Formula & Space group & Theory & Computed band-gap energy [eV] \\
\hline
Na3LiF4 & Pm-3m & hybrid DFT (HSE06) & 9.0 \\
trigonal Li2Sr3GeTe2 & P-3m1 & hybrid DFT (HSE06) & 0.2 \\